| crystal | case | theory | remark | net s spin on the atom (in its PAW sphere) [electrons] | net p spin on the atom (in its PAW sphere) [electrons] | net d spin on the atom (in its PAW sphere) [electrons] |
|---|---|---|---|---|---|---|
| amorphous InGaZnO4 with a low mass density of 5.53 g cm⁻³ | In atom (neighbours O at 2.04, 2.13, 2.13, 2.17 and 2.17 Å; nearest metal Zn at 3.01 Å; 4.26 Å from the defect) at an O vacancy with one H 2.6 Å away (charge 0; as H on metal; the missing O was bonded to 1 Ga and 3 Zn; the metals nearest to the vacant site are Ga at 2.0 Å, Zn at 2.3 Å, Zn at 2.6 Å, Zn at 2.8 Å and Zn at 3.3 Å) | DFT (r2SCAN) | a learned potential made the glass; the structure isn't a minimum in HSE06; it may ionize in a larger cell; this form is never the stable one in HSE06 | 0.009 | 0.002 | 0.000 |